Task: estimate the HSE06@PBE result for strontium nitride bromide (Sr2NBr) (#166) (in the Ba2NBr lattice).
Answer: theoretical band gap 2.28 eV

Task: estimate the HSE result for Pb2HfTiO6 (#99).
Answer: theoretical band gap 3.72 eV